Computed values

Compound, Space group, System, Theory, Remark, Result
(100) Ta3Mo surface, I4/mmm, 6.9 Å thick film, EAM (force field), -, γ_surf 2.1 J/m2
CsSnSe3, P-1, -, PET-OMAD-S (machine-learned potential), -, atomic volume 35 Å^3/atom
Ba2AuN2, C2/c, "(010) surface, 4.3 Å film", r2SCAN, -, average nearest-neighbor distance ⟨d_NN⟩ 2.147 angstrom; slab thickness between the outermost nuclei 3.160 angstrom; shortest nearest-neighbor distance 1.258 angstrom
Pt3AuAs8, R-3, "neutral V_As defect (next to 1 As and 3 Pt), calculated in a cell of 24 atoms", SCAN, -, mean density of states in a window of roughly ±0.4 eV centred on E_F 0.294 states/eV per atom
In3S4, Fd-3m, -, HSE06, -, E_f -0.6 eV atom⁻¹
SrIrNiZn, -, "(11-20) film, thickness ≈ 8 Å, Pt substituted for the outermost Ir", HSE06, -, mean density of states in a window of roughly ±0.2 eV centred on E_F 0.291 states/eV per atom
UTi2O6, C2/m, "(110) surface, 3.4 Å film", r2SCAN, -, largest atomic spin magnetic moment 1.642 μB
(100) AgCd2AlO4 surface, I-42m, 12.6 Å thick film, LDA, doubtful: it includes the strain energy of another functional's geometry, γ_surf 1.4 J/m2
Zr2AuAg, I4/mmm, -, EAM (force field), without LO-TO splitting, top zone-centre optical mode 182 cm⁻¹
stannite CZGeSe, I-42m, "Co_Cu defect, 1 of 8 replaced", MACE-MPA-0+D3(BJ) (machine-learned potential), -, ΔE_sub 0.5 eV
BeCdHgTe3, Cm, "neutral H interstitial, 36-atom cell, from the pure elements", HSE06, doubtful: it includes the strain energy of another functional's geometry, formation energy 2.0 eV
Al3PAs2, P63mc, "(10-10) surface, 6.9 Å film", PBEsol, -, γ_surf 0.7 J/m2